DFT results

Compound & Symmetry & System & Method & Remark & Result \\
\hline
isolated Au adatom on a freestanding 2H-phase MoS$_{2}$ monolayer biaxially stretched by 2% & - & - & r2SCAN+rVV10 & such values missed their lab check & (+1/0) thermodynamic transition level above the valence band edge 0.31 eV; (+1/0) thermodynamic transition level below the conduction band edge 0.98 eV; ε(+1/0) vs. vacuum -5.71 eV; (0/−1) thermodynamic transition level above the valence band edge 1.64 eV; (0/−1) thermodynamic transition level below the conduction band edge -0.35 eV; ε(0/-1) vs. vacuum -4.37 eV \\
a-In-Zn-O (cation ratio In:Zn = 5:1) & - & O atom (bonded to 3 In and 1 Zn at 2.15 to 2.39 Å), quenched structure 2, no defects & LAK on r2SCAN geometries & such values missed their lab check; a learned potential made the glass & ¹⁷O quadrupolar coupling constant C_Q 1.62 MHz \\
α-alumina & #167 & interstitial H atom complexed with substitutional C on the O site (H$_{\mathrm{i}}$–C$_{\mathrm{O}}$), charge +3, atom: O with 1 C at 1.47 Å and 3 Al at 1.85 to 2.23 Å, 1.5 Å from the defect & PBEsol ΔSCF on r2SCAN geometries & such values missed their lab check & ΔBE(O 1s) vs. defect-free bulk 3.09 eV \\
initially bare Si(100), with buckled dimers (p(2×2)), after adsorbing 6.8 Br per nm² & - & reaction HBr(g) → Br(surface) + 1/2 H2(g), 1.18 nm² cell & rev-vdW-DF2//r2SCAN+rVV10 & r2SCAN+rVV10 missed its lab check on metals & integral reaction energy at this coverage, averaged from zero coverage -1.80 eV \\
adlayer of CuCp on Cu(111) & - & periodic surface cell of 1.41 square nanometres & optB88-vdW//rev-vdW-DF2 & not checked against measurements & adlayer formation energy per adsorbate at 0.7/nm², with bulk Cu, gaseous CH$_{4}$ and gaseous H$_{2}$ as reference states 5.76 eV; adlayer formation energy per adsorbate at 1.4/nm², with bulk Cu, gaseous CH$_{4}$ and gaseous H$_{2}$ as reference states 5.67 eV; adlayer formation energy per adsorbate at 2.1/nm², with bulk Cu, gaseous CH$_{4}$ and gaseous H$_{2}$ as reference states 5.65 eV; adlayer formation energy per adsorbate at 2.8/nm², with bulk Cu, gaseous CH$_{4}$ and gaseous H$_{2}$ as reference states 5.62 eV; adlayer formation energy per adsorbate at 3.5/nm², with bulk Cu, gaseous CH$_{4}$ and gaseous H$_{2}$ as reference states 5.74 eV; adlayer formation energy per adsorbate at 5.0/nm², with bulk Cu, gaseous CH$_{4}$ and gaseous H$_{2}$ as reference states 5.94 eV \\
oxygen interstitial (O_i) in a-In-Ga-Zn-O with In:Ga:Zn = 5:1:3 & - & at a site where it rests at charge 0 as a peroxide ion, with O bonded to Ga at 1.92 Å, In at 2.46 Å, In at 2.61 Å, and O bonded to Zn at 2.11 Å, In at 2.15 Å & DFT (r2SCAN) & a learned potential made the glass; not checked against measurements, and a related check on crystals missed; the RPA puts such levels lower in energy; one site in one model & (0/−2) thermodynamic transition level below the conduction band edge 0.67 eV \\
(001)-oriented MnP-type NiSi surface ending in a layer of Si and carrying one O adatom per simulation cell & - & cut leaving the top layer 0.59 Å over a (Ni) layer, lateral cell area 103 Å² & DFT (r2SCAN) & not checked against measurements; the bare face reconstructs in this cell; includes a change of the whole surface's reconstruction & fraction of reflected electrons with conserved in-plane wavevector 0.43; fraction of electron reflection that is interband 0.46 \\
diamond (carbon) & - & interstitial Fe diffusion, path: the lowest for long-range travel, charge +1 & hybrid DFT (HSE06) & - & migration barrier 1.13 eV \\